DFT results

(110)-oriented silicon with hydrogen surface termination outside the reaction site, loss peak (mostly the antisymmetric deformation of CH3 bonded to Si) in the infrared difference spectrum (after less before, reacting groups only, field normal to the surface, 20 cm-1 line width) of the step SiH2CH3* → SiH* + CH4(g) (at two bonded surface atoms (Si-SiH2CH3 and Si-H)), lateral cell size 1.3 nm²
functional: r²SCAN+rVV10
remark: the product may have lower forms
harmonic wavenumber: 1443 cm-1

amorphous SiO2 surface with 4.1 OH groups per nm², band of the Si-O stretch of OH bonded to Si (mixed with the bend of OH bonded to Si; motion of the slab's own bonds; the higher in wavenumber of 2 such; one mode per cell) at the reacting site after the step O-H* + O-HfCl3* → (O)2HfCl2* + HCl (earlier: HfCl4 binds at O-H and loses Cl as HCl), lateral cell size 1.5 nm²
functional: rev-vdW-DF2
remark: such values missed their lab check in r2SCAN+rVV10; one small patch, and a learned potential made the glass; the product may have lower forms
harmonic wavenumber: 1001 cm-1